First-principles data

| Formula | Space group | Theory | Electron vd (100 kV/cm) [10⁷ cm/s] |
|---|---|---|---|
| cubic BeLiP | F-43m | ensemble Monte Carlo (on r²SCAN's valleys corrected by HSE06) | 1.72 |